First-principles data

## ordered Hf0.25Ti0.75Si (space group #26)
r2SCAN meta-GGA results
lattice parameter along the a axis: 7.327 angstrom
b: 5.061 angstrom
c lattice constant: 6.622 angstrom
crystallographic density Dx: 5.876 g cm⁻³
mean NN distance: 2.492 angstrom
shortest interatomic contact: 2.381 angstrom

## Al1 Ge3 La2 Rh4 (space group #115)
r2SCAN meta-GGA results
lattice parameter along the a axis: 4.238 angstrom
c lattice constant: 10.34 angstrom